Computed values

DFT-PBEsol predicts that a Sb monomer on Cu(111) (remark: not checked against measurements) has an E_ads (vs. isolated atom, negative = bound) of -3.503 eV.
DFT-PBEsol predicts that a single W adatom on Ru(10-10) (remark: the same calculation in r2SCAN+rVV10 missed its lab check on metal adatoms) has an E_ads (vs. isolated atom, negative = bound) of -7.900 eV.